- reaction 1/2 [Cu(iPr-amd)]2(g) + 1/2 AlCl3(g) → Cu(s) + 1/2 AlCl(g) + CH3CH(CH3)NC(CH3)NC(CH3)CH3(g) + HCl(g), iPr-amd: N,N'-diisopropylacetamidinate: ωB97M-V with measured sublimation enthalpies (remark: this method missed its lab check) ΔHr at 298 K 2.22 eV
- reaction RuH2(PF3)4(g) + AlH3(N(CH3)3)(g) → RuAl(s) + N(CH3)3(g) + 4 PF3(g) + 5/2 H2(g): ωB97M-V with measured sublimation enthalpies and rev-vdW-DF2's formation energy of the solid (remark: this method missed its lab check) ΔHr at 298 K 0.83 eV
- reaction WO2Cl2(g) + 3/8 (CH3)2NNH2(g) → W(s) + 3/4 CO2(g) + 3/8 N2(g) + 2 HCl(g) + 1/2 H2O(g): ωB97M-V with measured sublimation enthalpies (remark: this method missed its lab check) ΔHr at 298 K 0.28 eV
- reaction 2 Ni(iPr-dad)2(g) + 3 AlI3(g) → Ni2Al3(s) + 8 CH3CCH(g) + 8 HCN(g) + 15/2 H2(g) + 9 HI(g), iPr-dad: 1,4-diisopropyl-1,4-diazabutadiene: ωB97M-V with measured sublimation enthalpies and rev-vdW-DF2's formation energy of the solid (remark: this method missed its lab check) ΔHr at 298 K 32.18 eV
- reaction MoO2I2(g) + 2 NH3(g) → Mo(s) + H2(g) + I2(g) + N2(g) + 2 H2O(g): ωB97M(2) with measured sublimation enthalpies (remark: the same calculation in ωB97M-V missed its lab check) ΔHr at 298 K 1.21 eV
- reaction Co(EtCp)2(g) + 5 (CH3)3CNH2(g) → Co(s) + 5 CH3C(CH2)NH2(g) + 19/2 C2H4(g): ωB97M-V with measured sublimation enthalpies (remark: this method missed its lab check) ΔHr at 298 K 10.07 eV
- the reaction Ru(tmm)(CO)3(g) + 4 H2O(g) → Ru(s) + 7 CO(g) + 7 H2(g), tmm: trimethylenemethane: CCSD(T) with measured sublimation enthalpies ΔHr at 298 K 6.04 eV
- reaction Ni(Me-amd)2(g) + 8 O3(g) → Ni(s) + 4 CO2(g) + 4 HCN(g) + 7 H2(g) + 8 O2(g), Me-amd: N,N'-dimethylacetamidinate: ωB97M-V with measured sublimation enthalpies (remark: this method missed its lab check) ΔHr at 298 K -26.77 eV
- the reaction Ir(CH2CHCH2)(CO)3(g) + 1/2 O3(g) → Ir(s) + CH2CCH2(g) + 3 CO(g) + 1/2 O2(g) + 1/2 H2O(g): CCSD(T) with measured sublimation enthalpies ΔHr at 298 K 0.50 eV
- the reaction MoCl4(g) + 3 SiH3CH3(g) → MoSi2(s) + SiCl4(g) + 3 H2(g) + 3 CH4(g): CCSD(T) with measured sublimation enthalpies and rev-vdW-DF2's formation energy of the solid ΔHr at 298 K -6.34 eV
- reaction NiCp2(g) + 3 SiH2Cl2(g) → NiSi(s) + 2 CpH(g) + 2 SiHCl3(g) + H2(g): ωB97M(2) with measured sublimation enthalpies and rev-vdW-DF2's formation energy of the solid (remark: the same calculation in ωB97M-V missed its lab check) ΔHr at 298 K -1.10 eV